Computed values

Crystal, Case, Functional, Remark, ¹⁷O C_Q [MHz]
amorphous Ga-Zn oxide (Ga:Zn = 5:1), "O atom (bonded to 3 Ga; 2.32 Å from the defect) at an O vacancy (charge +2; the missing O was bonded to 4 Ga; nearest metals Ga at 2.0 Å, Ga at 2.1 Å, Ga at 2.3 Å, Ga at 2.4 Å and Ga at 3.6 Å)", LAK on r²SCAN geometries, such values missed their lab check; a learned potential made the glass, 6.19
amorphous In-Zn oxide (In:Zn = 1:5), "O atom (bonded to 4 Zn at 1.94 to 2.00 Å), defect-free, quenched sample 6", r²SCAN with semicore states, such values missed their lab check; a learned potential made the glass, 1.47